Simulation summary

formula	space group	case	method	result
Sc3NiAl5	P-62m	-	SevenNet-l3i5 (machine-learned potential)	frequency of the lowest Γ-point optical mode (negative values denote imaginary frequencies) 138.0 cm^-1
orthorhombic Y<sub>4</sub>As<sub>3</sub>Sb	Cmmm	-	DFT-HSE06	density of electronic states g(E) within roughly 0.4 eV on either side of the Fermi level 0.079 states/eV per atom
W2S3Se	P21/m	-	r2SCAN+D3(BJ)	unit-cell parameter a 5.539 angstrom; unit-cell edge length b 3.201 angstrom; c lattice constant 12.63 angstrom; ρ 8.053 g/cm³; mean nearest-neighbour distance 2.424 angstrom; β angle of the conventional unit cell 90.45 °
rhombohedral UPt	R-3m	(11-20) surface, 4.3 Å thick film	DFT-PBEsol	E<sub>surf</sub> 1.96 J/m2